Simulation summary

formula  symmetry  theory  mixing energy relative to Co$_4$Pt and Co$_4$Rh in the I4/m structure [meV/atom]  Poisson's ratio from the Hill-averaged bulk and shear moduli  polycrystalline longitudinal sound velocity [km s⁻¹]  speed of sound (shear waves, polycrystal) [km s⁻¹]  Debye characteristic temperature from elastic data [K]
Co$_8$RhPt  P4/m, tetragonal  PBEsol  0.558  0.309  5.833  3.064  454.0